DFT results

Q: What does r2SCAN+rVV10 give for the reaction H2O → OH* + H* (dissociative adsorption) on bare Re(0001) surface (slab model with a 1.05 nm² lateral cell)?
A: The net charge of the reacting O atom from Bader analysis of the transition state is -1.09 e and the net charge of the reacting H atom from Bader analysis of the transition state is 0.05 e.

Task: estimate the r2SCAN+rVV10 result for the reaction In-O-H* + Zr(NMe2)4 → In-O-Zr(NMe2)3* + HNMe2 (next cycle's ligand exchange; following O-H* + InMe3 → O-InMe2* + CH4 and then O-InMe2* + H2O → O-InMe(OH)* + CH4 and then O-InMe(OH)* + H2O → O-In(OH)2* + CH4; the grafted In is bonded to one O and one OH of the surface) on hydroxylated α-cristobalite SiO2(101) (single silanols, 4.9 OH/nm²) (simulation box cross-sectional area: 1.63 nm2) (remark: the starting surface has a lower form; charges from the smooth valence density).
Answer: atoms-in-molecules (Bader) charge on the reacting oxygen in the activated complex -1.32 e, atoms-in-molecules (Bader) charge on the reacting hydrogen in the activated complex 0.60 e, atoms-in-molecules (Bader) charge on the reacting zirconium in the activated complex 2.39 e and atoms-in-molecules (Bader) charge on the reacting nitrogen in the activated complex -1.28 e

Q: What does r2SCAN+rVV10 give for the reaction WF6 → WF5* + F* (dissociative adsorption) on m-WO3(001) (clean) (slab model with a 1.08 nm² lateral cell)?
A: The net charge of the reacting O atom from Bader analysis of the transition state is -1.06 e and the net charge of the reacting F atom from Bader analysis of the transition state is -0.69 e.

Task: estimate the r2SCAN+rVV10 result for the reaction O-H* + O-AlH2(NEtMe2)* → (O)2AlH(NEtMe2)* + H2 (later ligand exchange; following O-H* + AlH3(NEtMe2) → O-AlH2(NEtMe2)* + H2; the grafted Al is bonded to one O and one OH of the surface) on hydroxylated Al2O3(0001) of the α phase, with 15.3 bridging OH groups per nm² (simulation box cross-sectional area: 1.37 nm2) (remark: charges from the smooth valence density).
Answer: atoms-in-molecules (Bader) charge on the reacting oxygen in the activated complex -1.53 e and atoms-in-molecules (Bader) charge on the reacting aluminum in the activated complex 2.41 e